When vanadium replacing tantalum in TaPdCu4 [F-43m] (1/4 substitution) is calculated with r²SCAN+D3(BJ), the spin polarization P close to the Fermi level is 7.14 %, the total spin magnetic moment of the cell is 2.28 μ_B and the largest local spin magnetic moment μ_spin is 2.230 μ_B.